Crystal, Space group, System, experimental value, Method, Result
BiSeI, Pnma, "(010) facet, 4.2-Å-thick slab", BiSeI (Pnma): ionisation energy 6.3 eV (approximate; BiOI contamination observed on sample surface), HSE06 hybrid DFT, ionization potential 6.6 eV
VWSi₄, C2/m, "(110) facet, 8.8-Å-thick slab", -, r2SCAN meta-GGA, mean distance to the nearest neighbour 2.509 Å; distance between the film's outermost nuclei 7.613 Å; shortest distance between two atoms 2.455 Å
Sb₂SeTe₂, Pm, -, -, PET-OMat-S (machine-learned potential), energy of formation -0.2 eV per atom
GaAlO3, R-3, "(0001) surface, 17.9 Å film", -, WC, electron affinity 3.1 eV